Calculated properties

r2SCAN+rVV10 predicts that a single Co adatom on the Cu(111) surface (remark: this method missed its lab check on barriers) has an E_a for hopping along the fast-diffusion direction of 0.037 eV. r2SCAN+rVV10 gives a single Ru adatom on Ru(0001) with a 3:1 Ru:Ti mixed surface layer (remark: not checked against measurements; the added element's arrangement is assumed) an E_a for hopping along the fast-diffusion direction of 0.701 eV. RPBE predicts that a single Ru adatom on Ta(110) with Bi in a quarter of its top layer (remark: not checked against measurements; the adatom is metastable, as it's lower once it enters or rearranges the surface; it may sink or react before it hops; probably depends on the cell's size; the added element's arrangement is assumed) has an E_a for hopping along the fast-diffusion direction of 1.252 eV, an E_d (hopping, second easiest direction) of 1.269 eV and an exchange diffusion barrier with a surface atom of 1.404 eV. r2SCAN+rVV10 predicts that a single Pt adatom on the Rh(100) surface (remark: this method missed its lab check on barriers; the program warned about an electronic state) has an E_a for hopping along the fast-diffusion direction of 1.019 eV and an exchange diffusion barrier with a surface atom of 1.112 eV. RPBE gives a single Cu adatom on the W(100) surface (remark: the same calculation in r2SCAN+rVV10 missed its lab check on barriers) an E_a for hopping along the fast-diffusion direction of 0.506 eV and an E_d (hopping, second easiest direction) of 0.625 eV. GGA-PBEsol predicts that a single Pd adatom on the Mo(110) surface (remark: the same calculation in r2SCAN+rVV10 missed its lab check on barriers) has an E_a for hopping along the fast-diffusion direction of 0.457 eV. RPBE gives a single Cu adatom on TiN(111), with a full layer of O in the places of the next N (remark: the same calculation in r2SCAN+rVV10 missed its lab check on barriers; an idealized termination) an E_a for hopping along the fast-diffusion direction of 0.053 eV. r2SCAN+rVV10 predicts that a single Ru adatom on Co(10-10) (remark: this method missed its lab check on barriers) has an E_a for hopping along the fast-diffusion direction of 0.114 eV, an E_d (hopping, second easiest direction) of 1.333 eV and an exchange diffusion barrier with a surface atom of 0.967 eV. r2SCAN+rVV10 gives a single Pt adatom on the Ir(111) surface (remark: this method missed its lab check on barriers) an E_a for hopping along the fast-diffusion direction of 0.287 eV. r2SCAN+rVV10 gives a single Zr adatom on graphene (remark: this method missed its lab check on barriers) an E_a for hopping along the fast-diffusion direction of 0.449 eV.